Mg3LaAl8 (space group P3m1); HSE06; energy of formation: -0.16 eV/atom